First-principles data

Q: What does DFT (r2SCAN) give for a (112)-oriented Zr<sub>5</sub>N<sub>2</sub> surface (C2/c, No. 15)?
A: The work function is 3.75 eV.

Q: What does Slack's formula on r2SCAN+U's elastic constants give for wolframite-type zinc molybdate?
A: The lattice thermal conductivity at 300 K by Slack's formula is 1.7 W/(m K).